Calculated properties

DFT-r2SCAN predicts that the (111) face of Sn12Ge4Si (Fd-3m) has a surface energy of 0.5 J/m2. DFT-r2SCAN gives RbTlCa6Nb16O32 (P1) a net magnetic moment μ of 0.0 Bohr magnetons per atom. DFT-r2SCAN gives L12-ordered NiPd3 a calculated density of 11.20 g/cm3, a signed distance to the hull of all other phases (positive above) of 51 meV/atom, an atomisation energy per atom of 4.21 eV per atom and a N(EF) of 1.29 per eV per atom. HSE06, as a correction to r2SCAN+rVV10 gives the (001) surface of Ac5Mg2AlSi2N10 (P21/m) an ionisation energy (IE) of the most stable crystal face calculated with HSE06 of 2.95 eV and a depth of the HSE06 conduction band minimum below the vacuum level of 1.23 eV. DFT-r2SCAN predicts that KHfTi2N4 (P21/m) has a G of 108 GPa and a modulus of elasticity of 268 GPa. DFT-HSE06 predicts that ThPaO4 (Fd-3m) has a computed min. direct gap of 2.06 eV. DFT-r2SCAN gives NaBaSb (P-62m) a computed VBM–CBM gap of 1.2 eV. B3LYP predicts that Ca15Sn(CN2)16 (R-3m) has an enthalpy of formation of -0.9 eV per atom. r2SCAN+rVV10 predicts that YInSe2 (R-3m) has a V/N of 28 Å³/atom. DFT-r2SCAN predicts that a neutral S-site vacancy in Sr4W3S7 (Fm-3m) (S-rich limit) has an E_form of 4.1 eV. DFT-r2SCAN predicts that the (100) face of Ta4C5 (I4/m) has an electron work function of 4.7 eV. DFT-r2SCAN predicts that the (11-28) face of La2Ni2Se (P63/mmc) has an electron work function of 2.9 eV.